First-principles data

HSE06 run on La12Sc8Al11BO48 (I-4) finished: magnetic moment = 0.00 μB/atom
r2SCAN run on orthorhombic ScNbO4 (scandium niobate) (Cmcm) finished: magnetic moment = 0.00 μB/atom